Simulation summary

When a Cl atom (bonded to B) of intact adsorbed BCl3 on pristine NiSi(010) in the Pnma setting with b as the smallest lattice parameter (at a coverage of 0.89/nm²) is calculated with RPBE ΔSCF on r2SCAN+rVV10 geometries (remark: its lab check passed, but had no case like this; the thin slab distorts; the surface is metastable, as it has a lower form; at best metastable, as a reacted form is lower), the Cl 2p3/2 core-level binding energy relative to E<sub>F</sub> (calibrated against one experimental peak) is 199.29 eV. We ran rev-vdW-DF2 on r2SCAN+rVV10 geometries on one He atom in TiO<sub>2</sub> in non-crystalline form (most stable site in a single supercell, center 2.41 Å from the nearest unperturbed host atom, shortest guest–host distance d(He–O) = 2.46 Å) (remark: not checked against measurements; a learned potential made the glass) and found that its binding energy of the dissolved species in the host (free gas as zero, negative if bound) is 0.16 eV. We ran ωB97M-V//ωB97X-D3(BJ) on e + GeS<sub>2</sub> → S + GeS+ + 2e (dissociative ionization, gas phase) (remark: not checked against measurements) and found that its 0 K thermochemical limit for the reaction is 12.47 eV. When oxygen vacancy (V_O) in amorphous indium gallium oxide with In:Ga = 3:1 (model 3 (180 atoms/cell), Fermi level at E<sub>C</sub>, reservoir ½O<sub>2</sub>) is calculated with HISS (remark: a learned potential made the glass; not checked against measurements), the formation energy at the most stable site in charge state +2 is 2.68 eV and the formation energy at the most stable site in charge state 0 is 2.61 eV. We ran optB88-vdW//rev-vdW-DF2 on the reaction CH2CHNH* → CH2CHN* + H* on Al/Ni-terminated NiAl(110) (remark: the same calculation in rev-vdW-DF2 missed its lab check) and found that its energy barrier for the surface reaction from the adsorbed initial state is 1.05 eV. We ran r2SCAN + T-matrix and Boltzmann transport on Sr at the C position in β-SiC (N<sub>defect</sub> = 1e20 cm^-3, charge state +4, free-carrier scattering omitted) (remark: this method missed its lab check on dopants that give free carriers; the defect's scattering is probably a little low; rough, as an atom is too loosely held to be harmonic) and found that its ⟨τ<sub>ph</sub>-def⁻¹⟩ at 2 THz is 3.1 ns⁻¹, its ⟨τ<sub>ph</sub>-def⁻¹⟩ at 3 THz is 4.8 ns⁻¹, its ⟨τ<sub>ph</sub>-def⁻¹⟩ at 4 THz is 12 ns⁻¹, its ⟨τ<sub>ph</sub>-def⁻¹⟩ at 6 THz is 50 ns⁻¹, its ⟨τ<sub>ph</sub>-def⁻¹⟩ at 8 THz is 190 ns⁻¹ and its ⟨τ<sub>ph</sub>-def⁻¹⟩ at 12 THz is 200 ns⁻¹. We ran ωB97M-V/SMD//B3LYP-D4 on the second intermediate in the aqueous cleavage of the Si-N bond of Si(NHSiH3)2F-NHSiH3 (a cluster model of silicon nitride) by HF (3 further explicit waters, etchant at 1 mol/L, associative path; at this point: adduct) and found that its Wiberg bond index of the Si–N bond to the leaving group is 0.52, its IAO-derived charge of the silicon center is 1.83 e and its leaving N atom charge (IAO) is -0.95 e. We ran PBE0-D3(BJ)//ωB97X-D3(BJ) on gaseous OsF2⁺ (sextet, cation of: osmium difluoride) (remark: the doublet is spin-contaminated, so the true gap may differ much) and found that its sextet-to-doublet electronic energy change is 0.73 eV.